## As vacancy with added F near the interface of Al2O3 on cation-terminated In0.5Ga0.5As(001), distance into In0.5Ga0.5As from interface 1: 4.9 Å (upper cation-terminated (001) face of In0.5Ga0.5As, Al2O3 overlayer)
DFT-HSE06 results
remark: one site in one model; includes a wider rearrangement of the stack; this method missed its lab check
transition level above valence band of In0.5Ga0.5As (+2/0): 0.42 eV